Computed values

amorphous silicon yttrium oxynitride (Si0.93Y0.07O1.264N0.467)
functional: HSE06
remark: a learned potential made the glass
theoretical band gap (tail states included): 4.78 eV

amorphous SiAlLaOx (Si:Al:La = 81:10:9)
functional: HSE06
remark: a learned potential made the glass
theoretical band gap (tail states included): 6.08 eV

amorphous Al0.55Ta0.31Si0.14Ox
functional: HSE06
remark: a learned potential made the glass
theoretical band gap (tail states included): 5.11 eV

amorphous La0.5Al0.38Si0.12Ox
functional: r²SCAN
remark: a learned potential made the glass
theoretical band gap (tail states included): 4.20 eV